1. CoRuSi$_{2}$ (P4mm): GGA-PBEsol (remark: doubtful: it includes the strain energy of another functional's geometry) ΔH$_{f}$ -0.50 eV per atom
2. Hf$_{4}$Ni$_{3}$P$_{8}$ (P$\bar{4}$m2): r²SCAN (remark: doubtful: it includes the strain energy of another functional's geometry) ΔH$_{f}$ -0.96 eV per atom